AgBi2S3Cl (P2_1/m) was studied in GGA-PBEsol, where its minimum first-shell distance around Bi equals 2.601 Å and its d_max from Bi to its first coordination shell equals 3.219 Å.